Computed values

Formula & Symmetry & Method & Remark & Energy of mixing from GeHf3O8 and GeSn3O8 in the P-4m2 structure [meV/atom] \\
\hline
GeHfSn$_2$O$_8$ & #115 & revTPSS & doubtful: it includes the strain energy of another functional's geometry & -10.22 \\